Simulation summary

BaNiAl6 (P4/mmm) / r²SCAN / wavelength of the reflectance dip 660 nm / dip reflectance 47 %
Sc2GeAs (R-3m) / r²SCAN / wavelength of the reflectance dip 530 nm / dip reflectance 37 %
In2Bi (Immm) / r²SCAN+rVV10 / wavelength of the reflectance dip 490 nm / dip reflectance 75 %
Sc4RuPd3 (P4/mmm) / r²SCAN / wavelength of the reflectance dip 410 nm / dip reflectance 32 %
Y2Pd5Ga4 (Fmmm) / r²SCAN / wavelength of the reflectance dip 440 nm / dip reflectance 38 %
Zr2Ir2Sn (P4/mbm) / r²SCAN / wavelength of the reflectance dip 460 nm / dip reflectance 49 %
Pr2Pd2Pb (P4/mbm) / r²SCAN / wavelength of the reflectance dip 560 nm / dip reflectance 45 %
ScAu2Ge (Cmcm) / r²SCAN / wavelength of the reflectance dip 510 nm / dip reflectance 53 %
Ca5YGa6 (Immm) / r²SCAN / wavelength of the reflectance dip 500 nm / dip reflectance 57 %
Ca2SnN2 (Cmce) / r²SCAN / wavelength of the reflectance dip 700 nm / dip reflectance 19 %
Ca3Pt2Ge3 (Cmcm) / r²SCAN / wavelength of the reflectance dip 690 nm / dip reflectance 38 %
SrAu5 (P6/mmm) / r²SCAN / wavelength of the reflectance dip 660 nm / dip reflectance 61 %
La2PdAu3Ga4 (P-4m2) / r²SCAN / wavelength of the reflectance dip 400 nm / dip reflectance 37 %
FeNiIrZn (I-4m2) / r²SCAN / wavelength of the reflectance dip 660 nm / dip reflectance 56 %
ScZrPSe (R3m) / r²SCAN / wavelength of the reflectance dip 520 nm / dip reflectance 32 %
V4Mn3Fe (Pmmm) / r²SCAN / wavelength of the reflectance dip 480 nm / dip reflectance 47 %